Heusler LiAg2Sn in Fm-3m, (110) surface, 4.6 Å film by GGA-PBEsol → density of states within about 0.2 eV of the Fermi level 0.340 states/eV per atom
monoclinic Mo2Ta2W (010) in Cm, thickness t = 6.8 Å by GGA-PBE → density of states within about 0.2 eV of the Fermi level 0.977 states/eV per atom